According to r²SCAN+rVV10, the reaction Si2H6(g) + H* → SiH3* + SiH4(g) (exchange with a surface group; the molecule's Si atom gives one of its own H atoms to the leaving group, and takes the surface's) at a surface Si atom on biaxially strained H-covered Si(001)-(2×1), ε = −3.0% (in-plane supercell area 2.22 nm²) has a length of the new Si-Si bond in the product of 2.35 Å and a length of the new Si-H bond in the product of 1.49 Å.